compound & symmetry & case & functional & remark & result \\
\hline
hydroxylated m-HfO$_2$($\bar{1}$11) with 2.3 terminal OH, 2.3 bridging OH and 2.3 H$_2$O per nm² & - & surface O atom (bonded to 2 H and Hf; donating an H bond to O; 0.2 Å below the adsorbate-free surface's top heavy atom) beside intact adsorbed HfCl4, coverage 0.76 per nm² & r2SCAN on r2SCAN+rVV10 geometries & a bond of the surface opens & net Bader charge of the oxygen atom in the ground state -1.28 e; Q$_{Bader}$ of O (final state, incl. core-hole charge) -0.84 e \\
bare β-Ga2O3(010) & - & O atom (bonded to H and C; donating an H bond to O) of intact adsorbed acetylacetone (enol), coverage 0.73 per nm² & r2SCAN on r2SCAN+rVV10 geometries & the surface is metastable, as it has a lower form; at best metastable, as a reacted form is lower; a bond of the surface opens & net Bader charge of the oxygen atom in the ground state -1.21 e; Q$_{Bader}$ of O (final state, incl. core-hole charge) -0.78 e; Bader electrons gained by the adsorbate upon core-hole creation (overestimates the charge transfer) 0.26 \\
HfZrO$_4$ & Pc, monoclinic & carbon-for-oxygen substitution neighboring a tantalum-for-hafnium substitution, polar orthorhombic phase, Hf and Zr in alternate (001) planes, charge -3, on the O site with 2 Hf at 2.13 to 2.25 Å and 2 Zr at 2.13 to 2.26 Å & r²SCAN & - & net Bader charge of one oxygen atom located 3.0 Å from the centre of the defect -1.31 e; net Bader charge of one oxygen atom located 3.2 Å from the centre of the defect -1.36 e; net Bader charge of one oxygen atom located 3.3 Å from the centre of the defect -1.32 e; net Bader charge of one zirconium atom located 3.5 Å from the centre of the defect 2.42 e; net Bader charge of one oxygen atom located 3.5 Å from the centre of the defect -1.34 e; net Bader charge of one oxygen atom located 3.6 Å from the centre of the defect -1.33 e \\
α-cristobalite SiO2(101) with 4.9 single silanols per nm² & - & O atom (in C4H10GaO3; bonded to 2 O) of the adsorbed product of the step O-GaEt2* + O3 → O-GaEt(OOOEt)* (earlier: GaEt3 binds at O-H and loses Et as C2H6), coverage 0.61 per nm² & r2SCAN on r2SCAN+rVV10 geometries & the product may have lower forms; less sure, as electrons probably drifted into a level that the hole pulls down & Q$_{Bader}$ of O (final state, incl. core-hole charge) 0.02 e; Bader electrons gained by the adsorbate upon core-hole creation (overestimates the charge transfer) 0.15 \\
additional O atom in a-Ti$_{38}$B$_{25}$N$_{37}$ & - & in one cell, at the highest saddle of the easiest endless path, with nearby atoms Ti 1.82, Ti 1.85, Ti 1.91 Å away & r²SCAN & a learned potential made the glass & Bader charge on O -1.17 e; estimated oxygen partial volume v_O 15.1 Å³; maximum atomic displacement in the host (occurring for N) 0.75 Å \\
monoclinic ZrO$_2$ & - & silicon-for-zirconium substitution neighboring a silicon-for-zirconium substitution, charge 0 & r²SCAN & - & net Bader charge of one oxygen atom located 0.8 Å from the centre of the defect -1.58 e; net Bader charge of one oxygen atom located 1.9 Å from the centre of the defect -1.49 e; net Bader charge of one oxygen atom located 2.1 Å from the centre of the defect -1.46 e; net Bader charge of one oxygen atom located 2.4 Å from the centre of the defect -1.46 e; net Bader charge of one oxygen atom located 2.5 Å from the centre of the defect -1.50 e; net Bader charge of one oxygen atom located 2.6 Å from the centre of the defect -1.43 e \\
B1 MgO & - & cobalt-for-magnesium substitution, charge +1, atom: O with 1 Co at 1.99 Å and 5 Mg at 2.10 to 2.25 Å, 2.0 Å from the defect & r²SCAN & the ground state's spin is unsure & net Bader charge on O in the ground state -1.49 e; O Bader charge variation ΔQ with respect to the perfect lattice 0.18 e \\
ZrSiO$_4$ & I4$_1$/amd, tetragonal & fluorine-for-oxygen substitution neighboring a vacancy on the oxygen sublattice, charge +3 & r²SCAN & - & average net Bader charge of 2 oxygen atoms at a distance of 1.7 Å from the defect centre -1.48 e; net Bader charge of one silicon atom located 1.8 Å from the centre of the defect 3.17 e; net Bader charge of one zirconium atom located 3.0 Å from the centre of the defect 2.79 e; net Bader charge of one oxygen atom located 3.1 Å from the centre of the defect -1.61 e; net Bader charge of one zirconium atom located 3.1 Å from the centre of the defect 2.76 e; O QTAIM charge (single atom, 3.2 Å from the defect centre, lower-valued of 2 site types there) -1.61 e \\
bare anatase TiO2(101) & - & surface O atom (bonded to 2 Ti, and to Si of the adsorbate; 0.2 Å above the adsorbate-free surface's top heavy atom) beside reacted SiHCl3 (split into Cl2HSi (on O and Ti) and Cl (on Ti)), coverage 0.86 per nm² & r2SCAN on r2SCAN+rVV10 geometries & other products may be lower & net Bader charge of the oxygen atom in the ground state -1.47 e; Q$_{Bader}$ of O (final state, incl. core-hole charge) -0.88 e \\
hydroxylated hexagonal La$_2$O$_3$(0001) (10.0 OH/nm²) & - & surface O atom (bonded to 2 La, and to Hf of the adsorbate; accepting an H bond from O; 0.1 Å above the adsorbate-free surface's top heavy atom) beside the adsorbed product of the step O-H* + O-Hf(C5H5)(NMe2)2* → (O)2Hf(C5H5)(NMe2)* + HNMe2 (earlier: HfCp(NMe2)3 binds at O-H and loses NMe2 as HNMe2), coverage 0.83 per nm² & r2SCAN on r2SCAN+rVV10 geometries & one of several forms of this termination; the surface is metastable, as it has a lower form; the product may have lower forms; a little less sure, as it converged slowly & Q$_{Bader}$ of O (final state, incl. core-hole charge) -0.78 e \\
(0001) face of wurtzite-structure ZnO after hydroxylation, carrying 5.6 OH bridges per nm² & - & surface O atom (bonded to 2 H and Zn; donating 3 H bonds to O; 0.5 Å above the adsorbate-free surface's top heavy atom) beside reacted H2O2 (split into HO2 (on Zn) and H (on O)), coverage 0.92 per nm² & r2SCAN on r2SCAN+rVV10 geometries & the slab has an unscreened polarization field; other products may be lower & net Bader charge of the oxygen atom in the ground state -1.32 e; Q$_{Bader}$ of O (final state, incl. core-hole charge) -0.85 e \\
cubic GaAs & - & arsenic antisite on the gallium site neighboring an oxygen-for-arsenic substitution, charge -1, atom: O with 2 Ga at 1.89 Å, part of the defect & r²SCAN & - & net Bader charge on O in the ground state -1.16 e \\